## monoclinic CsAgPaTe3 (P21/m)
r2SCAN+rVV10 shifted to the HSE06 gap results
real part of the refractive index at 589 nm with the electric field 28° off the a axis: 2.57
n(589 nm) at 4° from the b axis: 2.81
refractive index at 589 nm at 49° to the c axis: 2.92